First-principles data

| Crystal | Space group | Method | Harmonic vibrational heat capacity per unit volume at 298 K calculated with r2SCAN [MJ/(m³·K)] |
|---|---|---|---|
| Li₂Ni₁₉Si₆O₃₂ | R3m | derived from harmonic phonons (r2SCAN, with PBEsol+U's Born charges) | 3.27 |